Calculated properties

At the GGA-PBE level, the (11-20) surface of In1 P2 Tl1 (space group R3m) (10.7 Å slab) shows a surface energy σ of 0.48 J/m².

At the GGA-PBE level, the (100) surface of B2 Fe1 Ni1 (space group Pmn2_1) (9.2 Å slab) (remark: doubtful) shows a surface energy σ of 2.98 J/m².

At the r2SCAN+rVV10 level, the (001) surface of CaAg (space group Cmcm) (4.7 Å film) (remark: doubtful: it includes the strain energy of another functional's geometry) shows a surface energy σ of 0.82 J/m².

According to revPBE, the (10-10) surface of hcp silver (space group P6_3/mmc) (7.5 Å slab) has a surface energy σ of 0.79 J/m². When Ag (Fm-3m) is measured, the mean surface energy is 1.13 J/m² (solid-vapor interface).

According to r²SCAN, the (110) surface of zinc-blende HgSe (space group F-43m) (4.3 Å film) has a surface energy σ of 0.15 J/m².

At the GGA-PBE level, the (0001) surface of trigonal tellurium (11.9 Å slab) shows a surface energy σ of 0.33 J/m².

According to PET-OMat-S (machine-learned potential), the (0001) surface of D019 Mg3Sn (13.0 Å slab) has a surface energy σ of 0.49 J/m².

According to PET-MAD-S 1.6 (machine-learned potential), the (010) surface of MnP-type platinum silicide (5.4 Å slab) has a surface energy σ of 1.59 J/m².